[DFT (PBEsol)] Ti2CSn MAX phase in P6_3/mmc, No. 194, Sb_Sn, (0001) biaxial strain ε∥ = +1.6% (ordered-cell indexing), 1 of 8 sublattice sites (remark: doubtful): substitution energy E_sub = 0.10 eV
[DFT-LDA] WMoO6 in Amm2, No. 38, 2D slab, 2 ML (remark: doubtful): vacuum work function = 8.28 eV
[DFT-LDA] anti-NiAs-type niobium nitride, (10-10) facet, d_slab = 10.3 Å (remark: doubtful: it includes the strain energy of another functional's geometry): surface energy σ = 2.78 J/m2
[DFT (PBEsol)] HgZnSe2 in P3m1, (11-20) surface, 4.1 Å film: calculated VBM–CBM gap = 1.98 eV
[DFT (PBE)] Sn3SiGe4 in P-43m, No. 215: lattice parameter along the a axis = 6.053 Å
[DFT (PBEsol)] GaAl5As5P in Pm, No. 6: electron effective mass = 0.31 m₀
[AM05] In5P2AsSb2 in Cm, No. 8, neutral Sb_In (next to 3 P and 1 Sb), 30-atom supercell, referenced to the pure elements (remark: doubtful: it includes the strain energy of another functional's geometry): defect formation energy = 1.47 eV
[LAK] Nb5TeSeS2 in Cm: mean density of states in a window of roughly ±0.4 eV centred on EF = 0.480 states/eV per atom
[r2SCAN meta-GGA] Ga2NAs in P3m1, No. 156, (11-20) facet, d_slab = 7.3 Å (remark: doubtful: it includes the strain energy of another functional's geometry): surface energy σ = 0.14 J/m2
[DFT (PBE)] 2H-copper indium oxide, (11-20) facet, d_slab = 4.9 Å: electron affinity = 4.09 eV
[optB88-vdW] O1-cobalt dioxide in P-3m1, No. 164 (remark: doubtful: the pseudopotential, basis or grid may have caused an error): magnetic moment = 0.26 μB/atom
[PBE+D3] Ga2S2Te in I4_1md, No. 109, Hg_Ga, substituted fraction x = 1/12: net μ_spin per cell = 0.998 μB, highest spin moment of any atom = 0.201 μB